Computed values

Compound & Case & Functional & d(B–O) for the bond to the leaving group [Å] & d(B–F) of the new bond [Å] & Angle between the newly bound group and the leaving group at the reaction center [degrees] \\
\hline
intermediate in the aqueous cleavage of the B-O bond of B(OH)2-OSi(OH)3 (a cluster model of borosilicate glass) by F⁻ & 6 further explicit waters, etchant at 1 mol/L, associative path; at this point: adduct & B3LYP-D4/C-PCM & 1.448 & 1.483 & 108 \\